r2SCAN+rVV10 with HSE06 band edges run on δ-GeS2 (I41/acd), F on S's site, site 16d at 0 0.25 0.01 finished: no. of unpaired electrons for defect charge +1 = 0.00, no. of unpaired electrons for defect charge 0 = 1, no. of unpaired electrons for defect charge -1 = 0.00